Relaxed structures from a DFT study of Cu(P(CH3)3) adsorbed on Al/Cu-terminated θ-CuAl2(101)

They can include metastable forms and reference structures, such as a clean host or a free molecule. Learned potentials proposed many of the starting structures, and made any amorphous part.

A slab (Al48C3Cu25H9P), relaxed in rev-vdW-DF2 with the first 30 atoms held:
86
Lattice="12.0884 0 0 -3.0221 11.6434 0 0 0 25" pbc="T T F"
Al 3.979 2.763 6
Al 10.023 2.763 6
Al 0.957 6.644 6
Al 7.001 6.644 6
Al -2.065 10.525 6
Al 3.979 10.525 6
Cu 0 1.254 6.348
Cu 6.044 1.254 6.348
Cu 3.022 5.135 6.348
Cu 9.066 5.135 6.348
Cu 0 9.016 6.348
Cu 6.044 9.016 6.348
Al 0.957 3.626 6.696
Al 7.001 3.626 6.696
Al 3.979 7.507 6.696
Al 10.023 7.507 6.696
Al 0.957 11.388 6.696
Al 7.001 11.388 6.696
Al 2.065 1.235 7.896
Al 8.11 1.235 7.896
Al -0.957 5.116 7.896
Al 5.088 5.116 7.896
Al 2.065 8.997 7.896
Al 8.11 8.997 7.896
Cu 3.022 3.607 8.244
Cu 9.066 3.607 8.244
Cu 0 7.488 8.244
Cu 6.044 7.488 8.244
Cu 3.022 11.369 8.244
Cu 9.066 11.369 8.244
Al 5.077 2.084 8.593
Al 11.114 2.076 8.598
Al 2.047 5.962 8.589
Al 8.094 5.966 8.59
Al -0.977 9.842 8.601
Al 5.056 9.837 8.586
Al 6.981 11.32 9.733
Al 0.969 3.564 9.764
Al 7.024 3.565 9.767
Al 3.989 7.444 9.762
Al 10.038 7.449 9.762
Al 0.978 11.335 9.774
Cu 3.026 2.052 10.147
Cu -0.015 5.918 10.148
Cu 3.003 9.801 10.148
Cu 9.063 2.035 10.159
Cu 6.032 5.92 10.153
Cu 9.047 9.816 10.164
Al 1.018 0.544 10.346
Al 6.986 0.504 10.495
Al 3.989 4.382 10.502
Al 10.033 4.368 10.512
Al 0.97 8.244 10.516
Al 7.006 8.242 10.49
Al 5.031 2.001 11.665
Al 11.067 1.988 11.71
Al 2.019 5.871 11.653
Al 8.06 5.856 11.657
Al -0.988 9.752 11.652
Al 5.011 9.753 11.656
Cu 9.032 0.418 12.027
Cu 0.019 4.298 12.038
Cu 6.058 4.302 12.041
Cu 3.04 8.176 12.04
Cu 9.078 8.163 12.023
Cu 3.056 0.423 12.06
Al 1.687 2.534 12.323
Al -1.36 6.384 12.34
Al 4.681 6.39 12.348
Al 7.605 10.221 12.3
Al 7.692 2.511 12.356
Al 1.68 10.27 12.351
Cu 0.552 0.142 12.696
P -2.459 11.513 14.927
H 9.257 9.12 15.157
H -1.098 9.52 15.17
H 2.81 0.647 15.401
H 7.259 11.313 15.423
C -2.086 9.83 15.543
H 10.838 1.353 15.553
H 1.619 1.956 15.583
C 11.096 0.31 15.788
C 1.812 0.894 15.791
H -2.086 9.809 16.643
H 11.201 0.192 16.877
H 1.781 0.719 16.877

A slab (Al48C3Cu25H9P), relaxed in rev-vdW-DF2 with the first 30 atoms held:
86
Lattice="12.0884 0 0 -3.0221 11.6434 0 0 0 25" pbc="T T F"
Al 3.979 2.763 6
Al 10.023 2.763 6
Al 0.957 6.644 6
Al 7.001 6.644 6
Al -2.065 10.525 6
Al 3.979 10.525 6
Cu 0 1.254 6.348
Cu 6.044 1.254 6.348
Cu 3.022 5.135 6.348
Cu 9.066 5.135 6.348
Cu 0 9.016 6.348
Cu 6.044 9.016 6.348
Al 0.957 3.626 6.696
Al 7.001 3.626 6.696
Al 3.979 7.507 6.696
Al 10.023 7.507 6.696
Al 0.957 11.388 6.696
Al 7.001 11.388 6.696
Al 2.065 1.235 7.896
Al 8.11 1.235 7.896
Al -0.957 5.116 7.896
Al 5.088 5.116 7.896
Al 2.065 8.997 7.896
Al 8.11 8.997 7.896
Cu 3.022 3.607 8.244
Cu 9.066 3.607 8.244
Cu 0 7.488 8.244
Cu 6.044 7.488 8.244
Cu 3.022 11.369 8.244
Cu 9.066 11.369 8.244
Al 5.071 2.077 8.597
Al 11.121 2.085 8.593
Al 2.05 5.966 8.591
Al 8.09 5.962 8.589
Al -0.989 9.836 8.585
Al 5.067 9.841 8.603
Al 0.935 11.321 9.731
Al 0.979 3.566 9.767
Al 7.014 3.565 9.765
Al 3.994 7.449 9.762
Al 10.033 7.444 9.762
Al 7.022 11.334 9.774
Cu 9.071 2.053 10.148
Cu 6.028 5.918 10.149
Cu 9.047 9.801 10.147
Cu 3.018 2.036 10.158
Cu -0.013 5.92 10.153
Cu 3.003 9.816 10.166
Al 7.067 0.541 10.344
Al 0.941 0.504 10.495
Al 3.988 4.368 10.512
Al 10.032 4.383 10.502
Al 0.961 8.242 10.49
Al 7.013 8.245 10.516
Al 5.026 1.984 11.697
Al 11.076 2.002 11.664
Al 2.015 5.856 11.657
Al 8.062 5.872 11.653
Al 5.056 9.747 11.665
Al -1.035 9.754 11.654
Cu 2.986 0.42 12.028
Cu 0.013 4.303 12.042
Cu 6.062 4.295 12.039
Cu 3.033 8.162 12.024
Cu 9.085 8.176 12.039
Cu 9.103 0.422 12.058
Al 7.728 2.529 12.326
Al -1.365 6.39 12.349
Al 4.683 6.384 12.342
Al 1.556 10.225 12.295
Al 1.647 2.513 12.356
Al 7.728 10.271 12.351
Cu 6.598 0.129 12.69
P 3.529 11.571 14.927
H 4.215 0.435 15.342
H 4.251 9.279 15.26
H 2.48 9.407 15.291
H 8.925 0.082 15.397
H 5.232 1.891 15.449
H 8.134 1.669 15.527
C 3.41 9.885 15.629
C 5.17 0.827 15.721
C 8.031 0.602 15.77
H 3.432 9.918 16.729
H 5.206 0.725 16.816
H 7.954 0.476 16.861

A slab (Al48C3Cu25H9P), relaxed in rev-vdW-DF2 with the first 30 atoms held:
86
Lattice="12.0884 0 0 -3.0221 11.6434 0 0 0 25" pbc="T T F"
Al 3.979 2.763 6
Al 10.023 2.763 6
Al 0.957 6.644 6
Al 7.001 6.644 6
Al -2.065 10.525 6
Al 3.979 10.525 6
Cu 0 1.254 6.348
Cu 6.044 1.254 6.348
Cu 3.022 5.135 6.348
Cu 9.066 5.135 6.348
Cu 0 9.016 6.348
Cu 6.044 9.016 6.348
Al 0.957 3.626 6.696
Al 7.001 3.626 6.696
Al 3.979 7.507 6.696
Al 10.023 7.507 6.696
Al 0.957 11.388 6.696
Al 7.001 11.388 6.696
Al 2.065 1.235 7.896
Al 8.11 1.235 7.896
Al -0.957 5.116 7.896
Al 5.088 5.116 7.896
Al 2.065 8.997 7.896
Al 8.11 8.997 7.896
Cu 3.022 3.607 8.244
Cu 9.066 3.607 8.244
Cu 0 7.488 8.244
Cu 6.044 7.488 8.244
Cu 3.022 11.369 8.244
Cu 9.066 11.369 8.244
Al 5.068 2.081 8.589
Al 11.116 2.084 8.591
Al 2.045 5.96 8.603
Al 8.078 5.955 8.585
Al -0.974 9.839 8.597
Al 5.077 9.847 8.592
Al 10.002 7.44 9.731
Al 0.972 3.567 9.762
Al 7.011 3.563 9.762
Al 4 7.453 9.774
Al 0.97 11.327 9.765
Al 7.023 11.328 9.767
Cu 3.006 2.037 10.149
Cu 6.025 5.92 10.147
Cu 3.027 9.815 10.148
Cu 9.053 2.039 10.153
Cu -0.019 5.935 10.166
Cu 9.062 9.798 10.158
Al 1.023 8.303 10.345
Al 0.966 0.488 10.512
Al 7.01 0.502 10.502
Al 3.991 4.364 10.516
Al 10.027 4.362 10.49
Al 6.985 8.267 10.495
Al 5.04 1.991 11.653
Al 11.081 1.976 11.657
Al 2.034 5.867 11.665
Al 8.032 5.873 11.654
Al -1.018 9.747 11.698
Al 5.032 9.764 11.664
Cu 3.04 0.415 12.039
Cu 9.079 0.422 12.042
Cu 0.011 4.282 12.024
Cu 6.063 4.295 12.039
Cu 9.031 8.183 12.028
Cu 3.059 8.184 12.058
Al 1.661 2.503 12.342
Al 7.702 2.509 12.349
Al -1.465 6.344 12.296
Al 1.684 10.292 12.325
Al 4.705 6.389 12.351
Al 7.691 10.275 12.356
Cu 0.555 7.895 12.691
P 0.511 7.694 14.928
H 1.263 5.411 15.261
H -0.51 5.515 15.288
H -1.831 8.173 15.346
H 2.883 7.877 15.397
H 2.072 9.454 15.529
H -0.832 9.641 15.453
C 0.413 6.005 15.628
C -0.881 8.576 15.724
C 1.983 8.385 15.771
H 0.433 6.037 16.728
H -0.843 8.473 16.819
H 1.907 8.258 16.862

A slab (Al48C3Cu25H9P), relaxed in rev-vdW-DF2 with the first 30 atoms held:
86
Lattice="12.0884 0 0 -3.0221 11.6434 0 0 0 25" pbc="T T F"
Al 3.979 2.763 6
Al 10.023 2.763 6
Al 0.957 6.644 6
Al 7.001 6.644 6
Al -2.065 10.525 6
Al 3.979 10.525 6
Cu 0 1.254 6.348
Cu 6.044 1.254 6.348
Cu 3.022 5.135 6.348
Cu 9.066 5.135 6.348
Cu 0 9.016 6.348
Cu 6.044 9.016 6.348
Al 0.957 3.626 6.696
Al 7.001 3.626 6.696
Al 3.979 7.507 6.696
Al 10.023 7.507 6.696
Al 0.957 11.388 6.696
Al 7.001 11.388 6.696
Al 2.065 1.235 7.896
Al 8.11 1.235 7.896
Al -0.957 5.116 7.896
Al 5.088 5.116 7.896
Al 2.065 8.997 7.896
Al 8.11 8.997 7.896
Cu 3.022 3.607 8.244
Cu 9.066 3.607 8.244
Cu 0 7.488 8.244
Cu 6.044 7.488 8.244
Cu 3.022 11.369 8.244
Cu 9.066 11.369 8.244
Al 5.072 2.084 8.59
Al 11.114 2.081 8.589
Al 2.034 5.956 8.586
Al 8.09 5.961 8.602
Al -0.966 9.847 8.593
Al 5.07 9.839 8.598
Al 3.959 7.439 9.734
Al 0.967 3.564 9.762
Al 7.016 3.567 9.762
Al 10.044 7.454 9.775
Al 0.98 11.327 9.768
Al 7.013 11.327 9.763
Cu 9.051 2.037 10.148
Cu -0.019 5.92 10.149
Cu 9.071 9.814 10.147
Cu 3.009 2.039 10.153
Cu 6.025 5.934 10.164
Cu 3.019 9.797 10.159
Al 7.063 8.306 10.346
Al 0.967 0.501 10.502
Al 7.011 0.486 10.512
Al 3.984 4.362 10.489
Al 10.037 4.363 10.516
Al 0.942 8.266 10.495
Al 5.038 1.975 11.656
Al 11.085 1.99 11.654
Al 1.99 5.872 11.655
Al 8.078 5.871 11.653
Al -1.012 9.763 11.665
Al 5.023 9.75 11.71
Cu 3.036 0.421 12.042
Cu 9.085 0.416 12.038
Cu 0.019 4.296 12.04
Cu 6.056 4.282 12.024
Cu 2.989 8.18 12.028
Cu 9.101 8.186 12.061
Al 1.659 2.509 12.349
Al 7.705 2.502 12.34
Al 4.584 6.34 12.301
Al 7.732 10.298 12.322
Al -1.342 6.39 12.352
Al 1.649 10.274 12.356
Cu 6.596 7.908 12.697
P 6.604 7.635 14.927
H 6.255 5.239 15.146
H 7.984 5.657 15.169
H 4.235 7.413 15.42
H 8.842 8.438 15.403
C 6.992 5.955 15.539
H 4.775 9.101 15.545
H 7.635 9.731 15.595
C 5.044 8.062 15.784
C 7.842 8.67 15.795
H 6.987 5.929 16.639
H 5.147 7.948 16.874
H 7.815 8.487 16.88
